compound & symmetry & method & ΔHf [eV atom⁻¹] & experiment \\
\hline
KVSb & P4/nmm & r2SCAN & -0.37 & - \\
In2TiBr6 & Fm-3m & r2SCAN+rVV10 & -1.09 & - \\
Cs2AgTaS4 & Fddd & r2SCAN+rVV10 & -1.25 & - \\
Cu7O8 & P2/m & r2SCAN & -0.69 & - \\
MgBeSiO4 & I-4 & r2SCAN & -3.00 & - \\
Th2NbN3 & Immm & r2SCAN & -1.55 & - \\
Ruddlesden–Popper Sr3Zr2O7 & Cmc21 & r2SCAN & -3.48 & - \\
Ba2Ir & P-3m1 & r2SCAN+rVV10 & -0.08 & - \\
RbAgMnF7 & P-31c & r2SCAN+U & -2.29 & - \\
Cs2AgAu & R-3m & r2SCAN+rVV10 & 0.01 & - \\
Bi4O5Se & C2/m & PBEsol & -1.10 & - \\
FeO(OH) & P31m & r2SCAN+U & -1.47 & FeO(OH) (α, goethite, Pnma): formation enthalpy -133.6 kcal/mol \\
In3SiH3Te3 & Cm & r2SCAN & -0.19 & - \\
SrTi2O4 & Cmcm & r2SCAN & -3.16 & - \\
HAsO3 & Cm & r2SCAN & -1.13 & - \\
V5InC4 & R-3m & r2SCAN & -0.51 & - \\